Computed values

Q: What does GGA-PBEsol give for RuW₇ (Im3̄m) (+1.6% axial strain along [111] at fixed cross-section)?
A: The mean NN distance is 2.723 angstrom, the shortest W nearest-neighbour distance is 2.723 angstrom and the largest W–ligand distance in the first coordination shell is 2.761 angstrom.

Q: What does GGA-PBE give for CsAgO (I4/mmm) (keeping the RbAgO lattice)?
A: The mean NN distance is 2.357 angstrom and the mean Cs-site bond distance (CN = 4) is 2.965 angstrom.

Task: estimate the GGA-PBEsol result for K₂SnO₂ (Immm) (keeping the K₂ZnO₂ lattice).
Answer: mean NN distance 2.312 angstrom and mean Sn-site bond distance (CN = 4) 2.138 angstrom

Task: estimate the rev-vdW-DF2 result for ZrWSn₂S₄ (P6̄m2) (under biaxial strain of +2.25% in the (0001) plane, other dimensions fixed).
Answer: mean NN distance 2.545 angstrom, shortest Zr nearest-neighbour distance 2.567 angstrom and largest Zr–ligand distance in the first coordination shell 2.567 angstrom

Task: estimate the PBE+D3(BJ) result for Cd2AsBr (P3m1) (on the lattice of Cd2AsI).
Answer: mean NN distance 2.663 angstrom and mean Br-site bond distance (CN = 3) 2.926 angstrom

Task: estimate the GGA-PBE result for Zn5Ge (R32) (on the lattice of Zn5Sb).
Answer: mean NN distance 2.655 angstrom and mean Ge-site bond distance (CN = 6) 2.720 angstrom

Q: What does GGA-PBE give for a sheet of molybdenum disulfide (uniaxial strain εyy = +1%, y in-plane and ⊥ shortest lattice vector)?
A: The mean NN distance is 2.412 angstrom, the vertical height h between the lowest and highest atoms is 3.117 angstrom, the shortest S nearest-neighbour distance is 2.412 angstrom, the largest S–ligand distance in the first coordination shell is 2.421 angstrom and the in-plane strain perpendicular to the loading direction is -0.234 %.

Task: estimate the PBE+D3(BJ) result for a sheet of WMo₂SnTe₈ (ΔL/L0 = +2.25% along the in-plane direction orthogonal to a shortest lattice vector, other dimensions clamped).
Answer: mean NN distance 2.776 angstrom, vertical height h between the lowest and highest atoms 11.14 angstrom, shortest Sn nearest-neighbour distance 2.919 angstrom and largest Sn–ligand distance in the first coordination shell 3.497 angstrom

Task: estimate the GGA-PBE result for zinc metastannate (R3c) (under biaxial strain of +3% in the (0001) plane, other dimensions fixed).
Answer: mean NN distance 2.076 angstrom, shortest Sn nearest-neighbour distance 2.119 angstrom and largest Sn–ligand distance in the first coordination shell 2.169 angstrom

Task: estimate the GGA-PBEsol result for TbCo₂Ni₃ (Cmmm) (under biaxial strain of +2% in the (100) plane, other dimensions fixed).
Answer: mean NN distance 2.458 angstrom, shortest Tb nearest-neighbour distance 2.765 angstrom and largest Tb–ligand distance in the first coordination shell 3.164 angstrom

Task: estimate the GGA-PBEsol result for antifluorite dimagnesium carbide (-3.6% axial strain along [001] at fixed cross-section).
Answer: mean NN distance 2.321 angstrom, shortest C nearest-neighbour distance 2.321 angstrom and largest C–ligand distance in the first coordination shell 2.321 angstrom

Task: estimate the rev-vdW-DF2 result for MnBr2 (P-3m1) (on the lattice of CoBr2).
Answer: mean NN distance 2.636 angstrom and mean Mn-site bond distance (CN = 6) 2.636 angstrom

Q: What does GGA-PBE give for WMoAl10 (P312) (-1.5% uniaxial strain along [11-20], other dimensions held)?
A: The mean NN distance is 2.747 angstrom, the shortest Mo nearest-neighbour distance is 2.742 angstrom and the largest Mo–ligand distance in the first coordination shell is 2.842 angstrom.

Q: What does GGA-PBEsol give for gallium bismuthide (F4̄3m) (keeping the GaSb lattice)?
A: The mean NN distance is 2.646 angstrom and the mean Bi-site bond distance (CN = 4) is 2.646 angstrom.

Task: estimate the GGA-PBE result for In₂GaN₂As (P3m1) (+2% axial strain along [0001] at fixed cross-section).
Answer: mean NN distance 2.217 angstrom, shortest Ga nearest-neighbour distance 1.966 angstrom and largest Ga–ligand distance in the first coordination shell 2.208 angstrom

Task: estimate the r²SCAN result for Hf₂CGe (Imm2) (keeping the Hf₂CSi lattice).
Answer: mean NN distance 2.282 angstrom and mean Ge-site bond distance (CN = 2) 2.207 angstrom

Task: estimate the r²SCAN result for MgZn3O4 (P3m1) (+1.6% biaxial strain in the (0001) plane, other dimensions held).
Answer: mean NN distance 1.995 angstrom, shortest Zn nearest-neighbour distance 1.997 angstrom and largest Zn–ligand distance in the first coordination shell 2.008 angstrom

Q: What does GGA-PBEsol give for FePtPd₂ (F4̄3m) (keeping the FePtNi₂ lattice)?
A: The mean NN distance is 2.479 angstrom and the mean Pd-site bond distance (CN = 8) is 2.479 angstrom.

Q: What does GGA-PBE give for SnPbZr2O6 (Pmm2) (+1.5% uniaxial strain along [010], other dimensions held)?
A: The mean NN distance is 2.136 angstrom, the shortest Zr nearest-neighbour distance is 1.965 angstrom and the largest Zr–ligand distance in the first coordination shell is 2.391 angstrom.

Task: estimate the GGA-PBE result for ScGa₂AlO₆ (R3) (strained +1.5% in shear between [0001] and [112̄0]).
Answer: mean NN distance 1.942 angstrom, shortest Sc nearest-neighbour distance 2.041 angstrom and largest Sc–ligand distance in the first coordination shell 2.214 angstrom

Q: What does GGA-PBEsol give for BaTiNi₂Sb₂ (R3m) (+2% axial strain along [0001] at fixed cross-section)?
A: The mean NN distance is 2.567 angstrom, the shortest Ni nearest-neighbour distance is 2.268 angstrom and the largest Ni–ligand distance in the first coordination shell is 2.612 angstrom.

Q: What does GGA-PBE give for spinel cadmium indate (Fd3̄m) (under biaxial strain of +2.4% in the (001) plane, other dimensions fixed)?
A: The mean NN distance is 2.238 angstrom, the shortest In nearest-neighbour distance is 2.230 angstrom and the largest In–ligand distance in the first coordination shell is 2.255 angstrom.

Task: estimate the GGA-PBE result for BST50 (P4/mmm) (strained +6.75% in shear between [110] and [001]).
Answer: mean NN distance 2.138 angstrom, shortest O nearest-neighbour distance 1.991 angstrom and largest O–ligand distance in the first coordination shell 1.994 angstrom

Task: estimate the GGA-PBEsol result for GeSi₂ (P3m1) (under biaxial strain of -2.4% in the (112̄0) plane, other dimensions fixed).
Answer: mean NN distance 2.328 angstrom, shortest Si nearest-neighbour distance 2.306 angstrom and largest Si–ligand distance in the first coordination shell 2.359 angstrom

Q: What does GGA-PBEsol give for Ge₃C (Pmn2₁) (keeping the Si₃C lattice)?
A: The mean NN distance is 1.940 angstrom and the average distance from the Ge site to its first coordination shell is 1.951 angstrom.

Task: estimate the GGA-PBEsol result for CdMnSe₂ (Cm) (under biaxial strain of +1.6% in the (010) plane, other dimensions fixed).
Answer: mean NN distance 2.547 angstrom, shortest Se nearest-neighbour distance 2.516 angstrom and largest Se–ligand distance in the first coordination shell 2.666 angstrom

Q: What does GGA-PBE give for a sheet of SnCuO₂ (uniaxial strain εyy = +3%, y in-plane and ⊥ shortest lattice vector)?
A: The mean NN distance is 2.029 angstrom, the vertical height h between the lowest and highest atoms is 1.518 angstrom, the shortest O nearest-neighbour distance is 1.933 angstrom, the largest O–ligand distance in the first coordination shell is 2.003 angstrom and the in-plane strain perpendicular to the loading direction is -1.619 %.

Task: estimate the GGA-PBE result for Ba2CaSn3O9 (Cmmm) (on the lattice of Ba2CaTi3O9).
Answer: mean NN distance 2.163 angstrom and average distance from the Sn site to its first coordination shell 2.003 angstrom

Q: What does GGA-PBE give for InGaO₃ (R3̄) (strained +2.25% in shear between [11̄00] and [112̄0])?
A: The mean NN distance is 2.006 angstrom, the shortest Ga nearest-neighbour distance is 1.969 angstrom and the largest Ga–ligand distance in the first coordination shell is 2.106 angstrom.

Q: What does GGA-PBEsol give for a sheet of NaBiCl4 (+1% biaxial strain in its plane)?
A: The mean NN distance is 2.716 angstrom, the vertical height h between the lowest and highest atoms is 3.058 angstrom, the shortest Cl nearest-neighbour distance is 2.665 angstrom and the largest Cl–ligand distance in the first coordination shell is 2.998 angstrom.

Task: estimate the r²SCAN result for Ti₂InN MAX phase (-2.25% axial strain along [112̄0] at fixed cross-section).
Answer: mean NN distance 2.299 angstrom, shortest Ti nearest-neighbour distance 2.081 angstrom and largest Ti–ligand distance in the first coordination shell 2.101 angstrom

Q: What does r²SCAN give for beta-mercury sulfide (F4̄3m)?
A: The mean NN distance is 2.567 angstrom, the cell length a is 5.929 angstrom and the mean S-site bond distance (CN = 4) is 2.567 angstrom.
Experiment gives HgS (F-43m) a = 5.852 Å (β).